Calculated properties

At the MS0 level, PtAgZn6 [P-6m2, #187] shows a calculated bandgap energy of 0.00 eV.